HgGe6SiSb2 (space group I-4m2), (001) surface | DFT (r2SCAN) | ionisation energy 5.16 eV